First-principles data

Crystal	Symmetry	Method	Result
WReS2Se2	Cm	LDA	volume 18.1 Å³/atom
Ca8AuBi5	I-4	HSE06	calculated widest gap near the Fermi level 0.907 eV; calculated gap between filled and empty levels 0.907 eV